First-principles data

PBE+SOC predicts that the (0 0 1) facet of B1 hafnium(IV) carbide (9.3 Å thick film) has a workfunction of 4.0 eV. In the lab, HfC (Fm-3m) shows a work function of 3.4 eV. DFT-PBE predicts that the (11-20) facet of In-Cu-Ir-Sn compound In2CuIrSn2 [R-3m] (6.7 Å thick film) has a workfunction of 4.4 eV. DFT (r2SCAN) gives the (0 1 0) facet of Co-Ni-Al compound CoNiAl5 [Cm] (5.6 Å thick film) a workfunction of 4.4 eV. DFT (r2SCAN) gives the (11-20) facet of Hf4C3N [R-3m] (8.2 Å thick film) a workfunction of 3.5 eV.